When the gas-phase reaction RhBr3 → RhBr2 + Br is calculated with a collision-limit estimate on CCSD(T)//PBE0-D3(BJ) (remark: not checked against measurements; a ground state's spin is unsure; the program warned about an electronic state), the log10 of an upper bound on the high-pressure rate constant in s⁻¹ (200 °C) is -4.1, the log10 of an upper bound on the high-pressure rate constant in s⁻¹ (300 °C) is -0.6 and the log10 of an upper bound on the high-pressure rate constant in s⁻¹ (400 °C) is 1.9.
We ran r2SCAN+rVV10//rev-vdW-DF2 on the reaction H2* + I* → HI* + H* on Al-terminated Al3Ta(110) precovered with 6.5 I per nm² (slab area 1.4 × 10⁻¹⁴ cm² per cell) (remark: the same calculation in rev-vdW-DF2 missed its lab check on clean surfaces' barriers; the surface itself rearranges; the layer rearranges into a lower form than its reference; the layer has a lower arrangement that the search missed; the layer rearranges into a higher form than its reference, and a lower one may exist; only an estimate, as no saddle converged) and found that its reverse activation barrier from the separately adsorbed products is 1.23 eV.
We ran HSE06 ΔSCF on r2SCAN+rVV10 geometries on an N atom (bonded to 2 C and Hf, and to Al of the surface) of intact adsorbed Hf(NEtMe)4 on amorphous Al2O3 with 7.2 OH groups/nm² (adsorbed at a surface density of 0.45 × 10¹⁴ per cm²) (remark: not checked against measurements; one small patch, and a learned potential made the glass; the surface is metastable, as it has a lower form; at best metastable, as a reacted form is lower) and found that its core-level N 1s binding-energy shift (relative to N bonded to 2 C and Hf in gaseous Hf(NEtMe)4) is 0.61 eV.
When a Zn atom (bonded to 4 O; 2.53 Å from the defect) at interstitial H (charge +1; as a hydroxyl; nearest metals Zn at 2.5 Å, Zn at 2.5 Å, In at 2.6 Å, Zn at 2.9 Å and Zn at 2.9 Å) in amorphous indium-zinc oxide (1:1 In:Zn) is calculated with HSE06 on r2SCAN geometries (remark: such values missed their lab check; a learned potential made the glass), the quadrupole coupling C_Q of ⁶⁷Zn is -24.9 MHz.
When Bi at the Cd position in CdTe is calculated with r2SCAN+rVV10 with HSE06 band edges + a polaron self-interaction correction, the zero phonon line (hole capture at charge 0) is 1.35 eV, the relaxation energy (hole capture at charge 0) is 0.54 eV, the mean phonon energy (hole capture at charge 0) is 9 meV, the lower bound on the Huang Rhys factor (hole capture at charge 0) is 62.3, the classical barrier to nonradiative capture (hole capture at charge 0) is 0.30 eV and the emission width at 300 K (hole capture at charge 0) is 0.40 eV.
We ran DFT-PBEsol on the band of the symmetric C-H stretch of CH3 bonded to O (3 modes per cell) at the reacting site before the step O-Hf(OMe)3* + H2S → O-Hf(OMe)2(SH)* + MeOH (earlier: Hf(OMe)4 monomer binds at O-H and loses OMe as MeOH) on α-cristobalite SiO2(101) with 4.9 single silanols per nm² (1.6 nm² cell) (remark: such values missed their lab check in r2SCAN+rVV10) and found that its harmonic wavenumber (intensity-weighted mean) is 2913 cm-1.
We ran r2SCAN+rVV10 on the reaction H2(g) + Cl* → H* + HCl(g) (exchange with a surface group; the molecule's H atom bonds to the surface group's Cl atom, and the rest of the molecule stays on the surface) at a surface Ga atom on otherwise clean GaP(110) (a neighbouring P bears H, 1.25 nm² cell) (remark: the saddle covers only part of the step) and found that its H-Cl distance at the transition state (a bond that the reaction forms) is 3.55 Å, its H-H distance at the transition state (a bond that the reaction breaks) is 0.75 Å and its Ga-Cl distance at the transition state (a bond that the reaction breaks) is 2.62 Å.
When hydrogen substituting for a single rhodium atom 0.5 Å beneath the silicon-terminated (011) surface of RhSi in the MnP structure (b < a < c setting, H off-centre in the vacancy, vacancy formation included) is calculated with RPBE on rescaled rev-vdW-DF2 geometries (remark: the same calculation in rev-vdW-DF2 missed its lab check on pure metals; metastable, as the impurity lies lower away from the site), the substitution energy (H taken from gaseous ½ H2, Rh returned to solid Rh) is 2.14 eV and the segregation energy (from the like site 3.3 Å deep, negative if this site is favored) is -0.70 eV.
When an O atom (bonded to 3 Ga; 2.92 Å from the defect) at an O vacancy holding one H (charge -1; as H on metal; the missing O was bonded to 2 In and 2 Ga; nearest metals In at 1.9 Å, Ga at 1.9 Å, Ga at 2.1 Å, In at 2.6 Å and Ga at 3.5 Å) in amorphous indium-gallium oxide (2:1 In:Ga) is calculated with HSE06 on r2SCAN geometries (remark: such values missed their lab check; a learned potential made the glass; metals trap two of the electrons, and in HSE06 such forms are almost never as stable as charge +1), the quadrupole coupling C_Q of ¹⁷O is 7.24 MHz.
We ran DFT (r2SCAN) on gold interfacial diffusion at the coincidence-lattice interface of Ir(111) against O-terminated SiO2 α-quartz (0001) (commensurate 13:4 interface supercell, rotated 13.9°, SiO2 strained -0.4%/-0.4%) (remark: this method missed its lab check; an idealized interface; may depend on the cell's width) and found that its activation energy including any defect formation (along [-101]) is 2.60 eV, its activation energy including any defect formation (along [1-21]) is 2.60 eV, its activation energy in the easiest direction minus the bulk's is -1.36 eV and its activation energy in the easiest direction minus the bulk's, plus the segregation energy is -2.92 eV.
We ran LC-ωPBE-D3(BJ)/SMD//B3LYP-D4 on OH⁻-mediated Si–Ge bond scission in the SiGe model cluster SiH2F-GeH3 in water (plus 3 explicit H2O, etchant conc. 1 M, proceeding associatively) (remark: this method missed its lab check; the change with temperature is unreliable; rough, as its top isn't a saddle; ωB97M-V's barriers for Ge and SiGe are far above those from measured etch rates) and found that its log10 of the Eyring rate per bond in s⁻¹ (80 °C, 1 mol/L of etchant) is 6.8.
When a surface P atom (bonded to 3 In, and to C of the adsorbate; 0.2 Å below the adsorbate-free surface's top heavy atom) beside intact adsorbed hexafluoroacetylacetone (enol) on bare InP(110) (coverage 0.68 per nm²) is calculated with PBEsol ΔSCF on r2SCAN+rVV10 geometries (remark: its lab check passed, but had no case like this), the core-level P 2p3/2 binding energy (from the vacuum level of the adsorbate-free surface, calibrated to one measured line) is 134.25 eV and the core-level P 2p3/2 binding-energy shift (relative to the substrate's own line) is 0.75 eV.
When an O atom (in ClMoO2; bonded to Mo; one of 2 alike) of the adsorbed product of the step MoO2Cl2 → MoO2Cl* + Cl* on Au(111) (clean surface) (adsorbed at a surface density of 0.86 × 10¹⁴ per cm²) is calculated with PBEsol ΔSCF on r2SCAN+rVV10 geometries (remark: not checked against measurements; the real surface's full reconstruction is left out; the product may have lower forms), the core-level O 1s binding-energy shift (relative to O bonded to Mo in gaseous MoO2Cl2, after adding the adsorbate-free surface's work function) is -3.28 eV.
We ran PBEsol on r2SCAN geometries on vacancy-mediated Fe diffusion in Ta (Im-3m) (Ta-site substitutional–vacancy pair, vacancy also on the Ta site) and found that its magnetic moment of Fe (in the lowest state) is 0 μB.
We ran DFT (r2SCAN) on Rh at the In position in ordered In0.25Al0.75P (P-43m) (ordered alloy) and found that its distance from the Rh atom to its nearest neighbour, P (charge +2) is 2.29 Å, its displacement of the Rh atom from the lattice site (charge +2) is 0.02 Å, its distance from the Rh atom to its nearest neighbour, P (charge +1) is 2.31 Å, its displacement of the Rh atom from the lattice site (charge +1) is 0.07 Å, its distance from the Rh atom to its nearest neighbour, P (charge -1) is 2.36 Å and its displacement of the Rh atom from the lattice site (charge -1) is 0.00 Å.
When a Ga atom (bonded to 5 O; 3.66 Å from the defect) at interstitial H (charge -1; as H on metal; nearest metals Ga at 1.5 Å, Ga at 3.0 Å, Ga at 3.0 Å, Ga at 3.2 Å and Ga at 3.3 Å) in amorphous indium-gallium oxide (1:5 In:Ga) is calculated with LAK on r2SCAN geometries (remark: such values missed their lab check; a learned potential made the glass; usually not the lowest form at this charge), the quadrupole coupling C_Q of ⁷¹Ga is 16.2 MHz.
We ran harmonic transition-state theory on rev-vdW-DF2 on the reaction Ir(MeCp)(cod)* → Ir(cod)* + (MeCp)* on Ir(211) precovered with 1.1 (MeCp) per nm² (1.82 nm² cell, cod: 1,5-cyclooctadiene) (remark: this method missed its lab check on clean surfaces' barriers; may be too fast, as any rise to the separated fragments isn't counted) and found that its log10 of the reaction probability per collision from the gas (300 °C, if the layer doesn't block it) is 0.0.
We ran HSE06 ΔSCF on r2SCAN+rVV10 geometries on a Cl atom (bonded to Si; accepting 2 H bonds from N; one of 2 alike) of intact adsorbed SiCl4 on AlN(10-10), with one NH2 on each top Al and one H on each top N (coverage 1.08 per nm²) (remark: not checked against measurements) and found that its core-level Cl 2p3/2 binding-energy shift (relative to Cl bonded to Si in gaseous SiCl4) is -4.31 eV.
When F diffusion along the coherent interface of W(001) with TiN(001) (commensurate 1:1 interface supercell, rotated 0°, TiN strained 5.9%/5.9%) is calculated with DFT (r2SCAN) (remark: this method missed its lab check; an idealized interface; metastable, as the host can rebuild around the defect), the segregation energy from its most stable site in bulk W (negative if bound) is -2.11 eV.
We ran r2SCAN on HSE06 geometries on a substitutional W atom in cubic diamond (C) (charge +1, spin 1/2, about D2d symmetry, nucleus: W with 12 C at 1.86 to 2.60 Å, part of the defect and with the most spin) and found that its net spin on the atom (in its Voronoi cell) is 0.678 electrons.
When H at an interstitial site neighboring F at the O position in cubic Sc2O3 (q = -1, point group C1) is calculated with HSE06 at r2SCAN's lattice, the bond length H-Sc (the shortest at the defect, 80-site cell, one k-point) is 1.954 Å and the bond length F-Sc (the shortest at the defect, 80-site cell, one k-point) is 2.182 Å.
When the aqueous conversion of [Ba(C2H6O7P2)(H2O)7] (tricapped trigonal prismatic, singlet, ligand bound by 2 phosphoryl O, protonated at alcohol O and phosphoryl O ×2) to [Ba(C2H6O7P2)(H2O)5] (dodecahedral, singlet, ligand bound by 1 alcohol OH and 2 phosphoryl O, protonated at coordinated alcohol O and phosphoryl O ×2) (balanced by liquid water; ligand, in any protonation state: 1-hydroxyethane-1,1-diphosphonate) is calculated with ωB97M-V/SMD//B3LYP-D4 with no outer waters (remark: not checked against measurements), the standard Gibbs energy change at 25 °C is -15.7 kJ/mol.
When N on O's site next to interstitial Ga in beta-Ga2O3 (C2/m) (charge +1, spin 1/2, on the O site with 3 Ga at a mean 1.87 Å, about Cs symmetry, nucleus: O with 4 Ga at 1.89 to 2.18 Å, 3.06 Å from the atom with the most spin) is calculated with hybrid DFT (HSE06) (remark: this charge is never the stable one), the principal ¹⁷O hyperfine value (smallest in size) is -59.3 MHz, the principal ¹⁷O hyperfine value (middle in size) is -59.3 MHz, the principal ¹⁷O hyperfine value (largest in size) is -85.8 MHz and the core-polarization part of the isotropic ¹⁷O hyperfine coupling is 6.20 MHz.
We ran r2SCAN on HSE06 geometries on Rh at the In position in c-In2O3 (charge +2, spin 1, on the In site with 6 O at a mean 2.18 Å, about Ci symmetry, nucleus: In with 6 O at 2.10 to 2.45 Å, 3.39 Å from the atom with the most spin, mean of 2 alike) (remark: the isotropic part lacks core polarization) and found that its isotropic ¹¹⁵In hyperfine coupling a is 3.52 MHz and its axial ¹¹⁵In hyperfine coupling b (A∥ = a + 2b) is 3.17 MHz.
When a wurtzite Al0.67Sc0.33N(0001) film sandwiched between Ti-terminated TiN(111) electrodes under short-circuit conditions (8 cation planes thick, ordered alloy with zigzag chains of the rarer cation, rock-salt TiN strained to fit the film, abrupt single-domain model, with Al in place of all the outermost cations at its top interface, polarized toward the top interface) is calculated with r2SCAN+rVV10 (remark: not checked against measurements), the mean out-of-plane polar cation-anion offset in the bulk is 0.50 Å.
When the band of the antisymmetric N-H stretch of weakly hydrogen-bonded NH2 bonded to Ga (2 modes per cell) at the reacting site before the step N-H* + SiMe3(NMe2) → N-SiMe3* + HNMe2 on GaN(10-10) passivated with one NH2 group on every outermost Ga and one H atom on every outermost N (computational cell 1.0 nm² in area) is calculated with DFT-PBEsol, the harmonic wavenumber (intensity-weighted mean) is 3434 cm-1.
When gaseous BMe2(dmp) (name: (3-dimethylaminopropyl)dimethylborane) is calculated with G0W0@ωB97X-D3(BJ)//ωB97X-D3(BJ), the binding energy of occupied level 7 (counted from the highest, with levels of like energy grouped) is 12.7 eV, the binding energy of occupied level 8 (counted from the highest, with levels of like energy grouped) is 12.8 eV, the binding energy of occupied level 9 (counted from the highest, with levels of like energy grouped) is 13.2 eV, the binding energy of occupied level 10 (counted from the highest, with levels of like energy grouped) is 13.5 eV, the binding energy of occupied level 11 (counted from the highest, with levels of like energy grouped) is 14.0 eV and the binding energy of occupied level 12 (counted from the highest, with levels of like energy grouped) is 14.5 eV.
When gaseous AlCl2(NMe3) (name: dichloro(trimethylamine)aluminium) is calculated with binary-encounter-Bethe (BEB) theory on G0W0 levels//ωB97X-D3(BJ) (remark: not checked against measurements), the electron energy at the peak of the ionization cross section is 68 eV.
We ran optB88-vdW//rev-vdW-DF2 on CH3CHCHC(CH3)O adsorbate on Ni2Al3(10-11), Al-terminated (remark: the same calculation in rev-vdW-DF2 missed its lab check) and found that its adsorption energy (negative if bound) is -3.27 eV and its formation energy (against CH4(g), H2O(g) and H2(g)) is 2.03 eV.
We ran HSE06 on r2SCAN geometries on an O atom (of a hydroxyl; neighbours In at 2.18 Å (which has 6 O), In at 2.19 Å (5 O), In at 2.32 Å (6 O); H at 0.983 Å; 0.98 Å from the defect) at interstitial H (charge +1; as a hydroxyl; nearest metals Zn at 2.3 Å, In at 2.4 Å, In at 2.4 Å, In at 2.6 Å and In at 3.7 Å) in amorphous indium-zinc oxide (5:1 In:Zn) (remark: such values missed their lab check; a learned potential made the glass) and found that its quadrupole coupling C_Q of ¹⁷O is -4.39 MHz and its field-gradient asymmetry η is 0.58.
When an O atom (of a hydroxyl; neighbours In at 2.19 Å (which has 6 O), In at 2.24 Å (6 O), In at 2.48 Å (6 O); H at 0.979 Å; 0.98 Å from the defect) at interstitial H (charge +1; as a hydroxyl; nearest metals In at 2.5 Å, In at 2.7 Å, In at 2.9 Å, In at 3.0 Å and In at 3.1 Å) in amorphous indium-gallium oxide (3:1 In:Ga) is calculated with LAK on r2SCAN geometries (remark: such values missed their lab check; a learned potential made the glass), the quadrupole coupling C_Q of ¹⁷O is -6.10 MHz and the field-gradient asymmetry η is 0.57.
We ran PBE0-D3(BJ) on r2SCAN+rVV10 geometries on the reaction Ga-O + NH3 → Ga-NH2 + H-O of one molecule with one Ga-O bond in InGaZnO4 (amorphous) (for one 2 Å Ga–O bond chosen for a low-energy transition state, attacked Ga bonded to 5 O, leaving O bonded to 2 Ga and 2 In at 93°, 100° and 121° to that bond) (remark: barely checked against measurements; a learned potential made the glass; other bonds change too; probably about 0.2 eV too low, to judge by coupled cluster on molecules; the search is unsure in glasses with a metal; the attacked bond doesn't fully break) and found that its transition-state energy (relative to the free gas and the empty glass) is 0.30 eV.